According to SCAN, As substituting for Se (site 3 of 3) in W2Se3Te (P3m1) (8.33% As) has a calculated widest gap near the Fermi level of 0.500 eV and a calculated gap between filled and empty levels of 0.000 eV. At the RPBE level, Ba3Al2TiO8 (Cm) shows a calculated widest gap near the Fermi level of 2.374 eV and a calculated gap between filled and empty levels of 2.374 eV.